r2SCAN predicts that the bcc tungsten (110) junction with an approximately 10 Å thick melt-quenched Ta₃SiN₂ film at the interface (min. energy over 3 small samples, stack read from bottom to top, orientation relationship: close-packed rows parallel) (remark: a learned potential made the glass) has a lower tungsten net Bader charge per unit area of 2.3 e/nm², a σ_Bader(Ta₃SiN₂) of -3.0 e/nm² and a net Bader charge per unit area of the upper W of 0.7 e/nm².

r2SCAN gives the bcc W(110) / 7 atomic planes of bcc Mo(110) / bcc W(110) junction (listed from the bottom up, strained by up to 0.4%, close-packed rows parallel) (remark: an idealized interface) a lower tungsten net Bader charge per unit area of -0.7 e/nm², a net charge per unit area of the Mo from Bader analysis of 1.4 e/nm² and a net Bader charge per unit area of the upper W of -0.7 e/nm².

r2SCAN predicts that the bcc W(110) / C54 TiSi2(001) junction (listed from the bottom up, matched at 11:4 surface cells, strained by up to 1.7%, each crystal's close-packed rows turned from the last one's by 12°, with a the shortest axis and c the longest) (remark: an idealized interface) has a lower tungsten net Bader charge per unit area of -0.1 e/nm² and a Bader net charge per unit area, upper TiSi₂ of 0.1 e/nm².

r2SCAN gives the bcc W(001) / 4 atomic planes of rock-salt TiN(001) / bcc W(001) junction (layers bottom-up, max. strain 2.9%, close-packed directions parallel) (remark: an idealized interface) a lower tungsten net Bader charge per unit area of 0.5 e/nm², a σ_Bader(TiN) of -1.1 e/nm² and a net Bader charge per unit area of the upper W of 0.5 e/nm².